Simulation summary

Formula; Symmetry; Theory; Volume [Å^3/atom]
BiZnK2Cs2Sb; R3m, rhombohedral; r2SCAN; 48.4
Mg2Ni3In; P63/mmc; MACE-MPA-0 (machine-learned potential); 15.3
TaHfGe; P4/nmm, tetragonal; r2SCAN; 18.2
AlPt2Co3; P4/mmm, tetragonal; MACE-MPA-0 (machine-learned potential); 13.0